Calculated properties

We ran PBE+U on CoNa5SO2 (P4/mmm, no. 123) (-0.5% biaxial strain in the (001) plane) and found that its highest spin magnetic moment among all atomic sites is 1.925 μB. We ran r2SCAN meta-GGA on NiTlSrF6 (P-31c, no. 163) and found that its highest spin magnetic moment among all atomic sites is 1.800 μB. When VLi3O3 (Fmm2, no. 42) is calculated with r2SCAN meta-GGA, the highest spin magnetic moment among all atomic sites is 1.500 μB. We ran LDA+U on sarcopside-type Ni3P2O8 (+3% uniaxial strain along [010]) and found that its highest spin magnetic moment among all atomic sites is 1.729 μB.